First-principles data

We ran PBEsol + dilute-defect thermodynamics with r²SCAN vibrations on a vanadium self-interstitial in tetragonal Al3V [I4/mmm, #139] (V split interstitial (V-V dumbbell on V site), lowest of those found, tI8 D0_22) (remark: not checked against measurements) and found that its log₁₀ of the thermal-equilibrium defect concentration per lattice site at 400 °C at exact stoichiometry is -32.1, its log10 of the equilibrium defect site fraction (per lattice site) at 400 °C, 0.2 at.% Al excess is -38.5 and its log10 of the equilibrium defect site fraction (per lattice site) at 400 °C, 0.2 at.% V excess is -27.4.
We ran r2SCAN meta-GGA on an O atom (bonded to 2 In, 1 Ga and 1 Zn; 3.96 Å from the defect) at interstitial H (charge -1; as H on metal; nearest metals In at 1.9 Å, In at 1.9 Å, Zn at 2.7 Å, In at 3.2 Å and In at 3.3 Å) in amorphous In-Ga-Zn oxide (In:Ga:Zn = 3:2:1) (remark: such values missed their lab check; a learned potential made the glass; usually not the lowest form at this charge; the sign means little, as η is near 1) and found that its oxygen-17 quadrupolar coupling C_Q is 2.15 MHz and its quadrupolar asymmetry is 0.90.
We ran DFT-LDA on a bilayer of WSSe (Se-W-S from the bottom) on MoSSe (Se-Mo-S from the bottom) sliding from AbA BcB to AbA CaC stacking (bottom-up stacking notation, uppercase anions, strained into a commensurate 1×1 cell) (remark: not checked against measurements; the LDA lacks long-range dispersion) and found that its interlayer adhesion energy in AbA CaC stacking is 13.62 meV Å⁻².
We ran HSE06 on r²SCAN geometries on an O atom (bonded to 3 In and 1 Zn; 3.86 Å from the defect) at interstitial H (charge -1; as a hydroxyl; nearest metals Zn at 2.5 Å, Zn at 2.5 Å, Zn at 2.6 Å, In at 2.6 Å and In at 2.6 Å) in amorphous indium zinc oxide with an atomic In:Zn ratio of 1:1 (remark: such values missed their lab check; a learned potential made the glass; metals trap two of the electrons, and in HSE06 such forms are almost never as stable as charge +1) and found that its oxygen-17 quadrupolar coupling C_Q is 2.45 MHz.
We ran a mean-field microkinetic model on r²SCAN+rVV10//rev-vdW-DF2 (worse than guessing on published processes) on thermal ALD of Ru on Ru(0001) using RuOF4 and CO (doses: 10 Pa for 2 s then 100 Pa for 10 s, with 5 s purges) (remark: this model missed its lab check; no growth of Ru; that may be false, as this functional puts deposition too far uphill) and found that its net number of Ru atoms deposited per unit area per cycle at 100 °C is 0.00 atoms/nm² and its net number of Ru atoms deposited per unit area per cycle at 300 °C is 0.016 atoms/nm².
We ran HSE06 on r²SCAN geometries on an O atom (bonded to 3 Ga at 1.86 to 1.92 Å) in non-crystalline In–Ga–Zn oxide with [In]:[Ga]:[Zn] = 1:4:1 (quenched, defect-free, sample ID 2) (remark: such values missed their lab check; a learned potential made the glass) and found that its oxygen-17 quadrupolar coupling C_Q is 5.73 MHz.
When a (001) TiO2/SiO2 SL (anatase) (period: 1 + 1 cation planes, stress: zero, space group: I-4m2) is calculated with DD-PBE0 on r²SCAN+rVV10 geometries (remark: not checked against measurements), the calculated band gap is 3.9 eV.
When the gas-phase ion-pair formation e⁻ + Rh(EtCp)(CO) → Rh(EtCp)⁻ + CO⁺ + e⁻ is calculated with r²SCAN-D4//ωB97X-D3(BJ) (remark: not checked against measurements; a ground state's spin is unsure), the thermochemical threshold at 0 K is 15.48 eV.
We ran ωB97M-V//ωB97X-D3(BJ) on gaseous GeHMeCl2 (name: dichloro(methyl)germane) and found that its Cl 3p character of the orbital vacated on vertical ionization is 59 %, its C 2p character of the orbital vacated on vertical ionization is 21 %, its H 1s character of the orbital vacated on vertical ionization is 14 % and its √⟨r²⟩ of the orbital emptied upon vertical ionization is 2.2 Å.
We ran transition-state theory on optB88-vdW//r²SCAN+rVV10 on the reaction MoCl5 → MoCl4* + Cl* at a full inhibitor layer of 1-hexene (bound by BuCHCH2 → C6H11* + ½ H2; 3.4 per nm²), less one molecule per cell, on W (110), bare (lateral cell area 1.48 nm², under 10 Pa of gas) (remark: not checked against measurements; an unconfirmed saddle; the inhibitors move aside, over an unknown barrier; the product can fall back, so it assumes a further step that takes 1 s; with estimated vibrations) and found that its log10 of the net rate per site in s⁻¹ at 250 °C, ignoring competing reactions is 1.5, its log10 of the net rate per site in s⁻¹ at 400 °C, ignoring competing reactions is 1.3 and its log10 of the net rate per site in s⁻¹ at 550 °C, ignoring competing reactions is 0.9.
We ran PBEsol ΔSCF on r²SCAN+rVV10 geometries on a C atom (bonded to 3 H and O) of intact adsorbed SiMe3(OMe) on uncovered (111) face of CoSi2 with a terminal silicon–cobalt–silicon trilayer (adsorbate coverage of 0.91 per nm²) (remark: its lab check passed, but had no case like this) and found that its C 1s binding energy (referenced to the Fermi level, calibrated to one measured line) is 286.28 eV.
When the gas-phase reaction BCl2(O2CH) → BHCl2 + CO2 is calculated with transition-state theory on ωB97M-V//PBE0-D3(BJ) (remark: not checked against measurements), the log10 k_uni (s⁻¹) in the high-pressure limit at 200 °C is -6.3, the log10 k_uni (s⁻¹) in the high-pressure limit at 300 °C is -3.0 and the log10 k_uni (s⁻¹) in the high-pressure limit at 400 °C is -0.7.
We ran HSE06 hybrid DFT on O_i in monoclinic InGaZnO4 [P2/m, #10] (Ga and Zn ordered in rows, charge -1, spin 1/2, about Cs symmetry, nucleus: In with 7 O at 2.17 to 2.36 Å, 3.94 Å from the atom with the most spin) (remark: this charge is never the stable one; the state is in doubt) and found that its CQ(¹¹⁵In) is 183 MHz, its η_EFG is 0.55, its N↑ − N↓ in the atom's Voronoi cell is -0.001 electrons, its spin-up minus spin-down s occupation in the atom's PAW sphere is -0.003 electrons, its Np↑ − Np↓ in the atom's PAW sphere is -0.001 electrons and its d-projected spin magnetization within the atom's PAW sphere is 0.002 electrons.
When the gas-phase dissociation W(C2Me2)(CO)4⁺ → W(CO)4 + MeC≡CMe⁺ (C2Me2: 2-butyne) is calculated with ωB97M-V//ωB97X-D3(BJ) (remark: not checked against measurements), the energy of dissociation at 0 K is 4.60 eV.
When the reaction Mo(PhEt)2 → Mo(PhEt)* + PhEt (Mo(PhEt)2 = bis(ethylbenzene)molybdenum) on amorphous Ta2O5 with 4.7 OH per nm² (1.27 nm² cell) is calculated with rev-vdW-DF2//r²SCAN+rVV10 (remark: r2SCAN+rVV10 missed its lab check on barriers; a lower path may exist; from a constrained structure, not a true saddle; one patch of a glass that a learned potential made; the slab has a lower form), the ΔETS (vs. separated reactants) is 1.21 eV.
When adsorbed AlH(CH3)Cl on Al-terminated RuAl(100) is calculated with optB88-vdW//rev-vdW-DF2 (remark: the same calculation in rev-vdW-DF2 missed its lab check), the ΔE_ads (negative for stable adsorption) is -2.30 eV and the formation energy relative to Al(s), CH4(g), HCl(g) and H2(g) is -2.53 eV.
When Ta on Si's site in TaSi2 [P6222] is calculated with r2SCAN meta-GGA, the Ω_rel (supercell size: 162 sites) is 8.7 Å3 and the Bader charge on the Ta antisite is 0.66 e.
When SF6 on a β-Si3N4(0001) substrate with OH and NH areal densities of 6.0 and 6.0 nm⁻², respectively (molecularly adsorbed at 0.67 per nm²) is calculated with HSE06-D3//r²SCAN+rVV10 (remark: not checked against measurements; the surface is metastable, as it has a lower form), the binding energy to the surface (negative if bound) is -0.24 eV.
When the 180° domain wall parallel to (10-10) in CuI (wurtzite, P6_3mc) (IDB* (zigzag) inversion domain wall, biaxial strain -3% normal to the polar axis) is calculated with HSE06 on r²SCAN+rVV10 geometries (remark: not checked against measurements; a lower form on the path isn't counted), the Peierls energy barrier for one-step translation of the whole domain wall is 115.4 mJ/m².
We ran r²SCAN-D4/SMD//B3LYP-D4 on cleavage of the Si–C bond in SiF3-CH3, a molecular model of low-k organosilicate glass, by the NH2O⁻ ion in water (explicit solvation by 3 further H2O, 1 mol dm⁻³ etchant, by an associative mechanism) (remark: this method missed its lab check; the change with temperature is unreliable) and found that its log10 of the Eyring rate constant per bond (s⁻¹) at 80 °C and 1 M etchant is -5.3.
We ran r²SCAN+rVV10 on the enol form of acetylacetone adsorbed on the clean GaN(10-10) surface (molecularly adsorbed at 1.01 per nm²) (remark: at best metastable, as a reacted form is lower in r2SCAN+rVV10) and found that its largest O-H bond length change upon adsorption is -0.028 Å.
When a surface Cu atom (bonded to 8 Cu, and to Cl of the adsorbate; level with the adsorbate-free surface's top heavy atom; one of 4 alike) beside reacted MoO2Cl2 (split into ClMoO2 (on Cu) and Cl (on Cu)) on bare Cu(100) (coverage 0.99 per nm²) is calculated with PBEsol ΔSCF on r²SCAN+rVV10 geometries (remark: its lab check passed, but had no case like this; other products may be lower), the Cu 2p3/2 binding energy (referenced to the Fermi level, calibrated to one measured line) is 932.54 eV and the XPS chemical shift of Cu 2p3/2 from the substrate component is -0.27 eV.
We ran binary-encounter-Bethe (BEB) theory on Hartree-Fock orbitals with an ωB97M-V threshold on gaseous Li(allyl) (name: (allyl)lithium) (remark: not checked against measurements) and found that its peak total electron-impact ionisation cross-section is 10.1 Å² and its E(σ_max) for electron-impact ionization is 64 eV.
We ran scalar-relativistic LDA on an isolated pair of neutral Br atoms (lowest electronic state found, relative to the separate atoms) (remark: not checked against measurements) and found that its interaction potential at an internuclear distance of 0.3 Å is 7881.7 eV, its interaction potential at an internuclear distance of 0.35 Å is 5305.6 eV, its interaction potential at an internuclear distance of 0.4 Å is 3699.5 eV, its interaction potential at an internuclear distance of 0.45 Å is 2634.1 eV, its interaction potential at an internuclear distance of 0.5 Å is 1938.8 eV and its interaction potential at an internuclear distance of 0.6 Å is 1090.7 eV.